{"formula": "Mo3Si", "sg": "Pm-3n", "case": "interstitial Ar, most stable site, Ar next to 3 Mo and 2 Si", "xc": "r2SCAN meta-GGA", "vibrational energy ħω of Ar in the fixed host (lowest of three modes) [meV]": 27, "vibrational energy ħω of Ar in the fixed host (middle of three modes) [meV]": 49, "vibrational energy ħω of Ar in the fixed host (highest of three modes) [meV]": 49}
{"formula": "Pd", "sg": "Fm-3m", "case": "interstitial Ar, another low site, Ar takes a site of Pd and pushes that atom out, Ar next to 13 Pd, host Pd displaced off the lattice sites, 0.06 Å from the nearest ideal Pd site", "xc": "r2SCAN meta-GGA", "remark": "run without spin, though r2SCAN would give the crystal moments", "vibrational energy ħω of Ar in the fixed host (lowest of three modes) [meV]": 22, "vibrational energy ħω of Ar in the fixed host (middle of three modes) [meV]": 22, "vibrational energy ħω of Ar in the fixed host (highest of three modes) [meV]": 23}
{"formula": "Al2 Pt1", "sg": "Fm-3m", "case": "argon trapped by the platinum vacancy, Ar next to 8 Al", "xc": "r2SCAN meta-GGA", "vibrational energy ħω of Ar in the fixed host (lowest of three modes) [meV]": 15, "vibrational energy ħω of Ar in the fixed host (middle of three modes) [meV]": 15, "vibrational energy ħω of Ar in the fixed host (highest of three modes) [meV]": 15}